Calculated properties

## Ge2Sb2Te5(010) surface (space group Cm, monoclinic), film thickness 12.0 Å
DFT-PBEsol results
VBM depth below vacuum: 4.4 eV

## ordered HfNCl0.5Br0.5 (space group R3m, rhombohedral), neutral vacant Hf site (site 2 of 2), 24-atom supercell
vdW-DF-C09 results
total magnetization of the cell: 2 μB
largest atomic spin magnetic moment: 0.411 μB

## marcasite-type RuSb2 (space group Pnnm, orthorhombic), neutral vacant Sb site, supercell of 24 atoms, under antimony-rich conditions
PET-OMat-S (machine-learned potential) results
E_f: 3.0 eV

## ordered InSb0.75As0.25 (space group P-43m, cubic), neutral native As interstitial, 32-atom supercell
DFT-PBE results
remark: doubtful: the moment doesn't fit the electron count, so bands are partly filled on this k-mesh
theoretical HOMO-LUMO gap: 0.000 eV

## NbTi3O8 (space group Pmm2), neutral O vacancy (site 5 of 6), 24-atom cell, from the pure elements
DFT-PBEsol results
E_f: 5.5 eV

## L12 Ag3Au
DFT-PBEsol results
bulk modulus K: 133 GPa

## VWCN(11-20) surface (space group R3m, rhombohedral), film thickness 9.0 Å
DFT-PBE results
WF: 4.4 eV

## wurtzite AlP, neutral interstitial O atom, 48-atom supercell
hybrid DFT (HSE06) results
theoretical width of the largest electronic gap close to E_F: 2.497 eV
theoretical HOMO-LUMO gap: 2.497 eV
measured: undoped AlP (zincblende, F-43m): band gap = 2.45 eV (298 K, indirect)

## ThSc3As4 (space group Pm-3m, cubic)
DFT (r2SCAN) results
theoretical band-gap energy: 0.0 eV

## ordered Mg0.2Cd0.2Hg0.6S(100) surface (space group Imm2, orthorhombic), film thickness 8.3 Å
PBE0 results
VBM depth below vacuum: 6.7 eV

## B2 VMn(110) surface, film thickness 9.9 Å
DFT (LDA) results
remark: doubtful
WF: 5.0 eV

## Ti5C2N3 (space group C2/m, monoclinic), substitutional vanadium on the Ti site (next to 4 C and 2 N), on 1 of 15 sublattice sites
PET-OMat-S (machine-learned potential) results
ΔE_sub: 1.1 eV

## RhPb2(101) surface (space group I4/mcm, tetragonal), film thickness 11.0 Å
DFT-PBE results
remark: doubtful: it includes the strain energy of another functional's geometry
surface energy γ: 0.6 J m⁻²

## ZrGe2(010) surface (space group Cmcm, orthorhombic), film thickness 14.9 Å
DFT-PBEsol results
WF: 4.3 eV

## In2GaAs3 (space group P3m1, trigonal), neutral vacant As site (next to 3 Ga and 1 In), 24-atom supercell, elemental reference states
DFT (LDA) results
remark: doubtful: it includes the strain energy of another functional's geometry
E_f: 2.7 eV

## half-Heusler ZrCoBi, neutral vacant Zr site, 24-atom supercell
DFT (r2SCAN) results
remark: doubtful: the moment doesn't fit the electron count, so bands are partly filled on this k-mesh
total magnetization of the cell: 2.486 μB
largest atomic spin magnetic moment: 0.942 μB

## Co2Cu (space group C2/m, monoclinic)
DFT-PBE results
shortest interatomic distance: 2.420 Å

## AgTaS3 (space group Cmcm), P substituting for S (4-fold site), 1 in 18
DFT-PBEsol results
a: 3.313 Å
b: 14.02 Å
lattice parameter c: 7.683 Å
average distance from the impurity site to the 4 nearest atoms: 2.458 Å
relative change in volume per atom: -0.364 %

## AgP2BiSe6, neutral P-on-Se antisite defect (3-fold site) in a sheet, 30-atom supercell
hybrid DFT (HSE06) results
remark: doubtful
total magnetization of the cell: 1 μB

## HfNF(100) surface (space group Pmn2_1, orthorhombic), film thickness 6.6 Å
DFT-PBEsol results
remark: doubtful: it includes the strain energy of another functional's geometry
surface energy γ: 1.7 J m⁻²

## LuBi, thin film exposing the (001) face, slab thickness of about 12 Å
DFT-PBE results
a: 4.397 Å
mean nearest-neighbor separation: 3.074 Å
vertical distance between the top and bottom atoms: 9.759 Å

## ordered In0.5Ga0.5S0.5Se0.5 (space group R3m, rhombohedral), two-dimensional (2D) nanosheet, 2L
DFT (LDA) results
remark: doubtful
VBM depth below vacuum: 6.2 eV

## ordered Sc0.6In0.2Ga0.2N (space group Cm, monoclinic)
DFT (r2SCAN) results
directional harmonic mean hole mass ⟨1/m_h*⟩⁻¹: 0.480 m0

## CoAl3 (space group R-3m), (11-20) surface, 7.0 Å film
DFT-PBEsol results
surface energy γ: 1.6 J m⁻²

## B6N3AsP2(10-10) surface (space group P31m, trigonal), film thickness 8.7 Å
DFT (LDA) results
theoretical minimum direct energy gap: 0.605 eV

## CdI2-type FeBr2
r2SCAN+rVV10 results
electronic DOS in a window of about ±0.2 eV centered on the Fermi energy: 0.812 states/eV per atom
Fermi-surface average of v_F: 1.586 10⁵ m/s
degree of spin polarisation around E_F: -100 %
largest atomic spin magnetic moment: 3.577 μB
measured: ordered moment = 4.4 μB (CdI2 type, for Fe, extrapolated to 0 K)

## AlN (space group F-43m), Fe substituting for Al, 1 in 27
DFT-PBEsol results
total magnetization of the cell: 5 μB
largest atomic spin magnetic moment: 3.578 μB

## ordered W0.5Mo0.5O3 (space group Pmn2_1, orthorhombic), two-dimensional (2D) nanosheet, 1 ML
rVV10 results
CBM effective mass: 0.53 m0

## CoCu (space group C2/m)
EAM (force field) results
polycrystalline shear modulus in the Voigt-Reuss-Hill approximation: 61.39 GPa
modulus of elasticity (Hill average): 160.7 GPa
Poisson's ratio ν_H in the Hill approximation: 0.309
polycrystalline longitudinal sound velocity: 4.998 km s⁻¹
transverse acoustic velocity v_T in polycrystalline form: 2.628 km s⁻¹
θ_D^el: 388.3 K

## Ba2SrPbHf4O12 (space group I4/mmm)
SevenNet-l3i5 (machine-learned potential) results
largest normal-mode wavenumber at the simulation cell's Brillouin-zone center: 799.7 cm^-1
E_mix (ref. BaSrHf2O6 and BaPbHf2O6, both P4/mmm): 0.411 meV atom⁻¹

## γ-MoC(11-20) surface (space group P-6m2, hexagonal), film thickness 10.2 Å
DFT-PBE results
surface energy γ: 3.4 J m⁻²

## CoNiAl2(001) surface (space group P2_1, monoclinic), film thickness 13.7 Å
DFT-PBEsol results
surface energy γ: 2.7 J m⁻²